Computed values

Ga2Al2AsSb3 (C2, #5) | DD-RSH-CAM+SOC | calculated widest gap near the Fermi level: 1.066 eV | calculated gap between filled and empty levels: 1.066 eV